Crystal	Symmetry	System	Method	Mean density of states in a window of roughly ±0.2 eV centred on EF [states/eV per atom]
V2O3 (vanadium sesquioxide)	C2/m, monoclinic	-	TASK	0.561
Ni2SnSb	Pbcm	(100) surface, 7.9 Å film	mBEEF	0.678